Computed values

monoclinic Ag2BeSiS4 in Pc, #7 by r²SCAN → magnetic moment per atom 0.0 Bohr magnetons per atom